First-principles data

- boron nitride (F-43m, no. 216), vanadium incorporated on the boron sublattice, spin state with total moment 1 μB for defect charge +1 and 2 μB for defect charge 0: r2SCAN meta-GGA (remark: such energies were too low in their lab check) E_em^vert (e⁻ capture, initial q = +1) 2.92 eV, E_abs for electron photoemission to the conduction band from q = 0 (vertical) 3.91 eV, vertical photoluminescence energy for hole capture at charge 0 1.09 eV, Franck-Condon photoionization energy for hole release from charge +1 2.08 eV
- β-Si3N4 (P63/m), Mg on Si's site next to Si on N's site, on the N site with 3 Si neighbours at a mean 1.73 Å, net spin 1 μB at charge +2 and 0 μB at charge +1, in a metastable form at charge +2: HSE06 hybrid DFT (remark: such energies were too low in their lab check) E_em^vert (e⁻ capture, initial q = +2) 3.06 eV, E_abs for electron photoemission to the conduction band from q = +1 (vertical) 5.41 eV, vertical photoluminescence energy for hole capture at charge +1 0.36 eV, Franck-Condon photoionization energy for hole release from charge +2 2.71 eV
- bixbyite yttrium oxide, Si_Y, Y site with O coordination number 6 and average bond distance 2.28 Å, supercell moment 1 μB for charge +2, 0 μB for charge +1: DD-r2SCAN (remark: the host also self-traps holes; such values missed their lab check) vertical photoluminescence energy for hole capture at charge +1 0.14 eV, Franck-Condon photoionization energy for hole release from charge +2 2.85 eV
- α-quartz silica (P3221, no. 154), C_O–Cu_i complex, spin magnetic moments of 1 and 0 μB in charge states -2 and -3, respectively, metastable in charge state -2: DD-r2SCAN (remark: one charge is never the lowest (negative U); an unsure charge correction; such values missed their lab check) E_em^vert (e⁻ capture, initial q = -2) 1.63 eV, E_abs for electron photoemission to the conduction band from q = -3 (vertical) 4.17 eV, vertical photoluminescence energy for hole capture at charge -3 6.41 eV, Franck-Condon photoionization energy for hole release from charge -2 8.95 eV
- beta-gallium oxide (C2/m, no. 12), S_O–V_O complex, at O sites with 3 Ga neighbors (average 1.91 Å) and 3 Ga neighbors (average 1.91 Å), spin moment 0 μB in the +2 charge state and 1 μB in the +1 charge state, with the +2 charge state in a metastable structure: HSE06 hybrid DFT (remark: one charge is never the lowest (negative U); the host also self-traps holes; such energies were too low in their lab check) vertical photoluminescence energy for hole capture at charge +1 1.82 eV
- ferroelectric orthorhombic hafnium oxide, Si_Hf, spin state with total moment 1 μB for defect charge +1 and 0 μB for defect charge 0: r2SCAN meta-GGA (remark: such energies were too low in their lab check) E_em^vert (e⁻ capture, initial q = +1) 3.11 eV, Franck-Condon photoionization energy for hole release from charge +1 1.83 eV
- A-lanthanum oxide, Bi_La, spin magnetic moments of 0 and 1 μB in charge states 0 and -1, respectively, metastable in charge state 0: DD-r2SCAN (remark: one charge is never the lowest (negative U); the host also self-traps holes; such values missed their lab check) vertical photoluminescence energy for hole capture at charge -1 2.96 eV
- diamond (carbon), N_i, spin state with total moment 0 μB for defect charge +1 and 1 μB for defect charge 0: HSE06 hybrid DFT (remark: such energies were too low in their lab check) E_em^vert (e⁻ capture, initial q = +1) 4.39 eV, E_abs for electron photoemission to the conduction band from q = 0 (vertical) 4.68 eV, vertical photoluminescence energy for hole capture at charge 0 0.62 eV, Franck-Condon photoionization energy for hole release from charge +1 0.91 eV
- wurtzite GaN (P63mc), Li on Ga's site next to interstitial Be, net spin 1 μB at charge +1 and 0 μB at charge 0: HSE06 hybrid DFT (remark: it has rearranged away from the named sites; the same atoms are lower as another defect; such energies were too low in their lab check) E_em^vert (e⁻ capture, initial q = +1) 2.29 eV, Franck-Condon photoionization energy for hole release from charge +1 0.93 eV
- IGZO (P2/m, no. 10), Li_Zn–Li_Zn complex, ordered cations, spin moment of 1 μB in the +1 charge state and 0 μB in the 0 charge state: DD-r2SCAN (remark: such values missed their lab check) E_em^vert (e⁻ capture, initial q = +1) 1.60 eV, Franck-Condon photoionization energy for hole release from charge +1 2.48 eV
- zinc blende silicon carbide, Mg_Si, spin state with total moment 2 μB for defect charge 0 and 1 μB for defect charge -1: HSE06 hybrid DFT (remark: such energies were too low in their lab check) E_em^vert (e⁻ capture, initial q = 0) 1.05 eV, E_abs for electron photoemission to the conduction band from q = -1 (vertical) 1.73 eV, vertical photoluminescence energy for hole capture at charge -1 0.49 eV, Franck-Condon photoionization energy for hole release from charge 0 1.18 eV
- rhombohedral perovskite lanthanum aluminate, V_Al, spin state with total moment 3 μB for defect charge +2 and 2 μB for defect charge +1: HISS (remark: the same atoms are lower as another defect; the spin is unsure; such values missed their lab check) E_em^vert (e⁻ capture, initial q = +2) 3.48 eV, Franck-Condon photoionization energy for hole release from charge +2 2.68 eV
- rock salt magnesium oxide, Pt_Mg, spin state with total moment 2 μB for defect charge 0 and 1 μB for defect charge -1: HSE06 hybrid DFT (remark: such energies were too low in their lab check) E_em^vert (e⁻ capture, initial q = 0) 0.24 eV, E_abs for electron photoemission to the conduction band from q = -1 (vertical) 3.22 eV, vertical photoluminescence energy for hole capture at charge -1 3.32 eV, Franck-Condon photoionization energy for hole release from charge 0 6.30 eV
- ordered Hf0.5Zr0.5O2 (Pc, no. 7), W_Hf–H_i complex, spin magnetic moments of 1 and 2 μB in charge states +2 and +1, respectively, metastable in charge state +2: DD-r2SCAN (remark: the pair isn't bound at some charges; such values missed their lab check) E_em^vert (e⁻ capture, initial q = +2) 2.13 eV, E_abs for electron photoemission to the conduction band from q = +1 (vertical) 3.95 eV
- α-alumina (R-3c, no. 167), Pt_Al, spin state with total moment 0 μB for defect charge +1 and 1 μB for defect charge 0: HSE06 hybrid DFT (remark: such energies were too low in their lab check) E_em^vert (e⁻ capture, initial q = +1) 2.35 eV, E_abs for electron photoemission to the conduction band from q = 0 (vertical) 5.63 eV, vertical photoluminescence energy for hole capture at charge 0 2.49 eV, Franck-Condon photoionization energy for hole release from charge +1 5.76 eV
- monoclinic zirconia, C_O, 3-fold Zr-coordinated O site, mean distance 2.09 Å, total magnetic moment 2 μB for q = +2 and 1 μB for q = +1, metastable configuration for q = +1: HISS (remark: one charge is never the lowest (negative U); the spin is unsure; the host also self-traps holes; such values missed their lab check) vertical photoluminescence energy for hole capture at charge +1 2.49 eV, Franck-Condon photoionization energy for hole release from charge +2 4.76 eV
- diamond cubic silicon (Fd-3m, no. 227), Ge_Si–Se_Si complex, spin state with total moment 0 μB for defect charge +2 and 1 μB for defect charge +1: DD-r2SCAN (remark: such values missed their lab check) E_em^vert (e⁻ capture, initial q = +2) 0.63 eV, E_abs for electron photoemission to the conduction band from q = +1 (vertical) 0.69 eV, vertical photoluminescence energy for hole capture at charge +1 0.46 eV, Franck-Condon photoionization energy for hole release from charge +2 0.52 eV
- wurtzite aluminum nitride, Li_Al, spin state with total moment 2 μB for defect charge 0 and 1 μB for defect charge -1: r2SCAN meta-GGA (remark: such energies were too low in their lab check) E_em^vert (e⁻ capture, initial q = 0) 3.75 eV, E_abs for electron photoemission to the conduction band from q = -1 (vertical) 4.71 eV, vertical photoluminescence energy for hole capture at charge -1 0.20 eV, Franck-Condon photoionization energy for hole release from charge 0 1.16 eV
- rutile TiO2 (P42/mnm), Cu on Ti's site, net spin 3 μB at charge 0 and 2 μB at charge -1: HSE06 hybrid DFT (remark: the same atoms are lower as another defect; depends on the cell's size; such energies were too low in their lab check) E_em^vert (e⁻ capture, initial q = 0) 1.86 eV
- 2H-tungsten disulfide, V_W, spin state with total moment 0 μB for defect charge 0 and 1 μB for defect charge -1: r2SCAN meta-GGA (remark: such energies were too low in their lab check) E_em^vert (e⁻ capture, initial q = 0) 0.92 eV, E_abs for electron photoemission to the conduction band from q = -1 (vertical) 1.04 eV, Franck-Condon photoionization energy for hole release from charge 0 0.17 eV
- alpha-quartz GeO2 (P3121), Al on Ge's site, net spin 2 μB at charge +1 and 1 μB at charge 0, in a metastable form at charge 0: HSE06 hybrid DFT (remark: such energies were too low in their lab check) E_em^vert (e⁻ capture, initial q = +1) 3.69 eV, Franck-Condon photoionization energy for hole release from charge +1 1.89 eV
- zinc-blende GaAs (F-43m), Sb on Ga's site, net spin 1 μB at charge +1 and 0 μB at charge 0: DD-r2SCAN (remark: such values missed their lab check) E_em^vert (e⁻ capture, initial q = +1) 0.12 eV, E_abs for electron photoemission to the conduction band from q = 0 (vertical) 0.39 eV, vertical photoluminescence energy for hole capture at charge 0 0.96 eV, Franck-Condon photoionization energy for hole release from charge +1 1.23 eV
- germanium-I, Ga_Ge–In_Ge complex, spin state with total moment 1 μB for defect charge -1 and 0 μB for defect charge -2: r2SCAN meta-GGA (remark: a lower electronic state was found; the pair isn't bound at some charges; such energies were too low in their lab check) E_em^vert (e⁻ capture, initial q = -1) 0.06 eV, Franck-Condon photoionization energy for hole release from charge -1 0.39 eV